{"compound": "YMoN3", "space_group": "Ama2, orthorhombic", "system": "-1.5% (010) biaxial strain", "method": "DFT-HSE06", "computed bandgap [eV]": 1.94}
{"compound": "InSbF6", "space_group": "C2/m, monoclinic", "system": "under +0.75% shear between [100] and [010]", "method": "DFT-r2SCAN", "remark": "doubtful: the cell may not be fully relaxed", "computed bandgap [eV]": 3.43}
{"compound": "Ca2LaAgF8", "space_group": "I4/mmm, tetragonal", "method": "DFT-PBEsol", "computed bandgap [eV]": 3.41}
{"compound": "Ti2IrRhSb2", "space_group": "P-4m2, tetragonal", "method": "GW (G0W0@r2SCAN)", "computed bandgap [eV]": 1.28}
{"compound": "Rb5ClI4", "space_group": "Immm, orthorhombic", "method": "DFT-r2SCAN", "computed bandgap [eV]": 4.41}
{"compound": "Lu3Bi2SbO6", "space_group": "C2/m, monoclinic", "method": "WC", "computed bandgap [eV]": 0.00}
{"compound": "Sr2AlNbO6", "space_group": "Fm-3m", "method": "DD-r2SCANH+SOC", "computed bandgap [eV]": 5.45}
{"compound": "Cs2KMoBr6", "space_group": "Fm-3m", "method": "r2SCAN+D3(BJ)-ATM", "computed bandgap [eV]": 2.41}
{"compound": "MgGeSbAsO8", "space_group": "Cm, monoclinic", "method": "DFT-PBEsol", "remark": "doubtful: two programs disagree under PBEsol", "computed bandgap [eV]": 1.31}
{"compound": "BVO4", "space_group": "I-4, tetragonal", "method": "HSEsol", "computed bandgap [eV]": 4.66}
{"compound": "Mg4ZnSe5", "space_group": "R3m, rhombohedral", "method": "DFT-HSE06", "computed bandgap [eV]": 2.99}
{"compound": "NiCN2", "space_group": "R-3m, rhombohedral", "system": "-1.5% (0001) biaxial strain", "method": "DFT-HSE06", "computed bandgap [eV]": 3.05}
{"compound": "La2Zn3Hg3Si2", "space_group": "C2", "method": "DFT-PBEsol", "computed bandgap [eV]": 0.00}
{"compound": "Te2As2S", "space_group": "R-3m, rhombohedral", "system": "external pressure of 2 GPa", "method": "HSE06+D3(BJ)", "computed bandgap [eV]": 0.74}
{"compound": "VIrMn", "space_group": "P63/mmc, hexagonal", "method": "DFT-PBEsol", "computed bandgap [eV]": 0.00}
{"compound": "InAlO3", "space_group": "R-3, rhombohedral", "method": "r2SCAN+D3(BJ)-ATM", "computed bandgap [eV]": 3.39}
{"compound": "SnGe5N8", "space_group": "F-43m", "system": "+1.6% biaxial strain in the (001) plane", "method": "DFT-HSE06", "computed bandgap [eV]": 2.82}
{"compound": "LaNiO4", "space_group": "P-1, triclinic", "system": "under uniaxial strain of +1% in the [001] direction", "method": "HISS", "remark": "doubtful", "computed bandgap [eV]": 3.25}
{"compound": "In3Al2NP4", "space_group": "R3m, rhombohedral", "method": "DFT-HSE06", "computed bandgap [eV]": 0.35}
{"compound": "ZnAu", "space_group": "R-3m, rhombohedral", "system": "2/2 superlattice", "method": "DFT-r2SCAN", "computed bandgap [eV]": 0.00, "experiment": "ZnAu (CsCl type, Pm-3m): band gap 0 eV (a metal, no gap)"}
{"compound": "MgZnHfO4", "space_group": "Cm, monoclinic", "method": "DFT-PBEsol", "computed bandgap [eV]": 3.13}
{"compound": "La2Ge2Se", "space_group": "R-3m, rhombohedral", "system": "under +0.75% shear between [0001] and [11-20]", "method": "DFT-PBEsol", "computed bandgap [eV]": 0.00}
{"compound": "Al4N2PAs", "space_group": "R3m, rhombohedral", "method": "HISS", "computed bandgap [eV]": 0.00}
{"compound": "ZrTi3Si2Ge2", "space_group": "Pm", "method": "DFT (LDA)", "computed bandgap [eV]": 0.00}
{"compound": "AlRuGa", "space_group": "Cmcm, orthorhombic", "method": "r2SCAN+SOC", "computed bandgap [eV]": 0.00}
{"compound": "Al2B5N6P", "space_group": "R3m, rhombohedral", "system": "(0001)-plane biaxial strain: +3%, cell clamped out of plane", "method": "optB88-vdW", "computed bandgap [eV]": 0.30}
{"compound": "Co2Zn2Ge", "space_group": "P-3m1, trigonal", "method": "DFT (LDA)", "computed bandgap [eV]": 0.00}
{"compound": "SnGe", "space_group": "R-3m, rhombohedral", "system": "+2% (0001) biaxial strain", "method": "SCAN", "computed bandgap [eV]": 0.00}
{"compound": "Ta4GaGeC2", "space_group": "P-6m2", "method": "WC", "computed bandgap [eV]": 0.00}
{"compound": "ScHfZr3", "space_group": "Cm, monoclinic", "system": "+2.4% (001) biaxial strain", "method": "DFT-r2SCAN", "computed bandgap [eV]": 0.00}
{"compound": "Sr2OsRuFe2Si4", "space_group": "C222, orthorhombic", "method": "DFT-HSE06", "remark": "not the ground state", "computed bandgap [eV]": 0.00}
{"compound": "PdZnIn4", "space_group": "P4/mmm", "method": "DFT-HSE06", "computed bandgap [eV]": 0.00}